Simulation summary

Ti on the Hf site complexed with N on the O site in monoclinic hafnium dioxide (charge 0, spin 1/2, on the O site with 3 Hf at a mean 2.08 Å, about C1 symmetry, nucleus: Hf with 6 O at 2.04 to 2.24 Å and 1 N at 2.16 Å, 2.16 Å from the atom with the most spin) was studied in HSE (remark: hardly checked against measurements for such a metal; this charge is never the stable one; the isotropic part lacks core polarization), where its isotropic component of the ¹⁷⁷Hf hyperfine tensor equals -18.4 MHz and its ¹⁷⁷Hf anisotropic hyperfine parameter b (A∥ = a + 2b) equals 1.24 MHz.